DFT results

In experiments on ZnS (sphalerite, F-43m), the band gap is 3.8 eV (p-type). Calculations on zinc-blende ZnS (space group F-43m, no. 216) ((110) plane strained biaxially by +1%) with evGW0@r²SCAN yield a theoretical band gap of 3.63 eV.

With AM05, we obtain for MgZn4Te2Se3 (space group P1, no. 1) (remark: doubtful: it includes the strain energy of another functional's geometry) an E_f of -0.64 eV atom⁻¹.